Simulation summary

At the r²SCAN+rVV10 level, BaSiH6 [R-3m, No. 166] shows a formation energy per atom of -0.32 eV/atom.

At the DFT (r2SCAN) level, γ′-Fe3PdN shows a formation energy per atom of -0.15 eV/atom.

At the DFT (r2SCAN) level, double perovskite Sr2LuTaO6 shows a formation energy per atom of -3.48 eV/atom.

At the rev-vdW-DF2 level, CsNaTe [P4/nmm, No. 129] shows a formation energy per atom of -1.06 eV/atom.

At the r²SCAN+rVV10 level, LaSeBr [Pca21] shows a formation energy per atom of -2.31 eV/atom.

At the hybrid DFT (HSE06) level, YNi2ScO6 [R3, No. 146] shows a formation energy per atom of -2.33 eV/atom.

According to vdW-DF-cx, Li2HCl3 [R-3m, No. 166] has a formation energy per atom of -1.48 eV/atom.

At the DFT (r2SCAN) level, AlVO4 [Cmcm, No. 63] shows a formation energy per atom of -2.84 eV/atom.

According to optB86b-vdW, PaSnN3 [R3c, No. 161] has a formation energy per atom of -0.81 eV/atom.

At the r²SCAN+rVV10 level, Na7Co3Al4O14 [C2/m, No. 12] shows a formation energy per atom of -2.32 eV/atom.

According to r²SCAN+rVV10, LiSrGe2 [Pnma, No. 62] has a formation energy per atom of -0.62 eV/atom.

According to DFT (r2SCAN), Li2MgIrGe [R3m, No. 160] has a formation energy per atom of -0.41 eV/atom.

At the HSE06+D3 level, B3N3H2 [Pm, No. 6] shows a formation energy per atom of -0.94 eV/atom.

At the DFT (r2SCAN) level, Nb3GaB4 [R-3m, No. 166] shows a formation energy per atom of -0.68 eV/atom.

At the DFT (r2SCAN) level, NiCuH2 [R-3m, No. 166] shows a formation energy per atom of 0.05 eV/atom.

At the DFT (r2SCAN) level, Ba7NiAl6Si7 [P-6m2, No. 187] shows a formation energy per atom of -0.45 eV/atom.